DFT results

zinc-blende GaP in F-43m, Te on P's site next to interstitial H, charge +1, spin 1/2, about Cs symmetry, nucleus: P with 1 H at 1.50 Å and 4 Ga at 2.36 to 2.62 Å, 2.62 Å from the atom with the most spin
functional: HSE06
remark: this charge is never the stable one; the isotropic part lacks core polarization
isotropic ³¹P hyperfine coupling constant: 82.0 MHz
³¹P anisotropic hyperfine coupling constant b (A∥ = a + 2b): -13.0 MHz